Os6GeAs [R-3m] by DFT-PBE → electronic density of states near the Fermi level (within about 0.2 eV) 0.878 states/eV per atom
tetragonal FeS [P4/nmm], under biaxial strain of -0.8% in the (001) plane by PBE+D3(BJ) → electronic density of states near the Fermi level (within about 0.2 eV) 0.553 states/eV per atom, average electron speed at the Fermi level 3.062 10⁵ m/s, E_strain 1.760 meV atom⁻¹, mean in-plane stress σ_∥ (positive = tensile) -1.837 GPa
LiIn [Pm-3m] by DFT-PBE → electronic density of states near the Fermi level (within about 0.2 eV) 0.317 states/eV per atom, average electron speed at the Fermi level 12.19 10⁵ m/s
rhombohedral NaLiNb2Se6 [R32], at 3 GPa by DFT-PBE → electronic density of states near the Fermi level (within about 0.2 eV) 0.197 states/eV per atom
hexagonal YAsSe2Te2 [P-6m2] by DFT-PBE (remark: doubtful) → electronic density of states near the Fermi level (within about 0.2 eV) 0.624 states/eV per atom
L12 FeNi3 [Pm-3m] by DFT (LDA) → electronic density of states near the Fermi level (within about 0.2 eV) 0.804 states/eV per atom, DOS spin polarization near E_F -59.58 %, largest atomic spin magnetic moment 2.750 μB; vs experiment: ordered moment 2.97 μB (Cu3Au type, for Fe, ordered, neutron diffraction)
hexagonal WPI [P-6m2] by rSCAN → electronic density of states near the Fermi level (within about 0.2 eV) 0.546 states/eV per atom
rhombohedral SnSiGe2 [R3m] by DFT (LDA) → electronic density of states near the Fermi level (within about 0.2 eV) 0.068 states/eV per atom
PbIn [R-3m] by DFT (r2SCAN) → electronic density of states near the Fermi level (within about 0.2 eV) 0.430 states/eV per atom, average electron speed at the Fermi level 12.67 10⁵ m/s
Pt by DFT-PBEsol → electronic density of states near the Fermi level (within about 0.2 eV) 1.791 states/eV per atom, average electron speed at the Fermi level 4.367 10⁵ m/s, melting temperature 1832 K; vs experiment: melting point 1769.3 °C (ccp)
TaWN2 [P3m1], +1.6% biaxial strain in the (0001) plane by r²SCAN+rVV10 → electronic density of states near the Fermi level (within about 0.2 eV) 0.580 states/eV per atom
trigonal Re2S3Te [P3m1] by DFT (r2SCAN) → electronic density of states near the Fermi level (within about 0.2 eV) 0.570 states/eV per atom, DOS spin polarization near E_F 28.35 %, largest atomic spin magnetic moment 0.637 μB
CsCl-type MgAu by DFT-PBE → electronic density of states near the Fermi level (within about 0.2 eV) 0.284 states/eV per atom, average electron speed at the Fermi level 13.63 10⁵ m/s, modulus of rigidity (Hill average) 35.86 GPa, Hill-averaged Young's modulus 94.32 GPa, second-order elastic constant C44 55.88 GPa
hexagonal CrN [P-6m2], +1.12% shear, axes [1-100] and [11-20] by LAK → electronic density of states near the Fermi level (within about 0.2 eV) 0.735 states/eV per atom, average electron speed at the Fermi level 3.226 10⁵ m/s, E_strain 0.824 meV atom⁻¹, tangential stress 2.858 GPa
rock-salt SnP by SCAN → electronic density of states near the Fermi level (within about 0.2 eV) 0.299 states/eV per atom, average electron speed at the Fermi level 14.69 10⁵ m/s
CuMgSe2 [R3m] by PBE+SOC → electronic density of states near the Fermi level (within about 0.2 eV) 0.603 states/eV per atom, average electron speed at the Fermi level 3.427 10⁵ m/s